Simulation summary

| Formula | Symmetry | Case | Method | Remark | Result |
|---|---|---|---|---|---|
| In–O bond cleavage in In(OH)2(H2O)-OIn(OH)2(H2O) (a cluster model of In2O3) by Cl⁻ in aqueous solution | - | 3 additional explicit water molecules, 1 M etchant, pathway in which the metal first binds the incoming group | ωB97M-V/SMD//B3LYP-D4 | this method missed its lab check; includes the metal's uptake of water; the metal may hold too few waters; forms with a further bridge, which can be much lower, were left out | relative Gibbs energy of the pre-reactive complex (25 °C, separated reactants as zero) -45.0 kJ/mol; Gibbs energy of activation Δ‡G for TS1 measured from the isolated reactants (formation of the In-Cl bond, 25 °C) -32.5 kJ/mol; intermediate free energy referenced to the free reactants (bond not yet broken, entering group other than water bonded to the metal, 25 °C) -61.2 kJ/mol; ΔG_TS2 relative to the free reactants (In-O breaking, T = 25 °C) -19.2 kJ/mol |
| MoF5* → MoF4* + F* on Mo-precovered, Si-terminated tetragonal MoSi2(112) (19.4 Mo/nm²) | - | surface cell area 1.24 nm² | harmonic transition-state theory on r2SCAN+rVV10//rev-vdW-DF2 | the same calculation in rev-vdW-DF2 missed its lab check on clean surfaces' barriers; the surface itself rearranges; an adsorbed state may be short-lived; it may split as it lands; the barrier may be far too high, as the top wasn't joined to the reactant; no saddle, as the path falls straight to the products; may be too fast, as any rise to the separated fragments isn't counted; further bonds break past the saddle | lg(k_fwd/s⁻¹) at 200 °C 9.1; lg(k_fwd/s⁻¹) at 300 °C 9.8; lg(k_fwd/s⁻¹) at 400 °C 10.4 |
| O vacancy near the SiO2/Si(001) interface (model 3) | - | 0.9 Å into the Si from interface 1, total charge 0, reaction: among the atoms of Si-Si + NH3, a step that breaks N-H and forms Si-H | DFT-r2SCAN | one path at one site in one model; a more direct path may be much lower; only H's modes are counted; not checked against measurements | ΔE_ZPE‡ (forward, H) -0.195 eV; ZPE(TS) − ZPE(initial state), D isotope -0.138 eV; zero-point energy correction to the reverse barrier for hydrogen -0.067 eV; change in reverse barrier height due to zero-point energy, D case -0.047 eV; ZPE correction to the reaction energy (H) -0.128 eV; ΔE_ZPE (reaction, D) -0.091 eV |
| a-In-Ga-O (cation ratio In:Ga = 1:5) | - | O atom (bonded to 3 Ga at 1.82 to 1.94 Å), quenched structure 4, no defects | r2SCAN with semicore states | such values missed their lab check; a learned potential made the glass | ¹⁷O C_Q 4.27 MHz |
| a-Ga-Zn-O (cation ratio Ga:Zn = 5:1) | - | O atom (neighbours Ga at 1.83 Å (which has 5 O), Ga at 1.90 Å (4 O), Zn at 1.99 Å (4 O); 1.79 Å from the defect) at an O vacancy with one H 3.9 Å away (charge -1; as H on metal; the missing O was bonded to 2 Ga and 2 Zn; the metals nearest to the vacant site are Ga at 1.4 Å, Ga at 1.7 Å, Ga at 2.1 Å, Ga at 3.0 Å and Ga at 3.6 Å) | HSE06 on r2SCAN geometries | such values missed their lab check; a learned potential made the glass; metals trap two of the electrons | ¹⁷O C_Q 4.93 MHz; EFG asymmetry parameter η 0.36 |
| vapor-phase ligand metathesis of MoO2Cl2 with Ga(CH3)3 giving MoO2(CH3)Cl and Ga(CH3)2Cl | - | - | ωB97X-D3(BJ) | - | new Mo–C bond length in the first product 2.09 angstrom; Mayer bond order of the new Mo-C bond in the first product 1.06; q_Hirshfeld(Mo) in product 1 0.89 e; length of the newly formed Ga–Cl bond in the second product 2.17 angstrom; second-product Mayer bond order for the newly created Ga–Cl bond 1.04; Hirshfeld charge of the gallium atom in the second product 0.53 e |
| ferroelectric LiNbO3 | R3c, rhombohedral | iridium dopant on a lithium site | DFT-r2SCAN | - | Bader charge of the Ir atom in charge state +6 2.40 e; Bader charge of the Ir atom in charge state +5 2.28 e; Bader charge of the Ir atom in charge state +4 2.07 e; Bader charge of the Ir atom in charge state +3 1.80 e; Bader charge of the Ir atom in charge state +2 1.47 e; Bader charge of the Ir atom in charge state -2 0.11 e |
| gas-phase protolysis TaH3Cp2 + HCOOH → TaH3(HCOO)Cp + CpH | - | - | ωB97X-D3(BJ) | - | length of the reacting Ta–C bond in the first reactant 2.38 angstrom; Mayer bond order in reactant 1 of the Ta–C bond involved in the reaction 2.00; first reactant's Hirshfeld charge on tantalum 0.25 e; separation between the H and O atoms of the second reactant's reacting bond 0.97 angstrom; Mayer bond order of the second reactant's reacting hydrogen–oxygen bond 0.95 |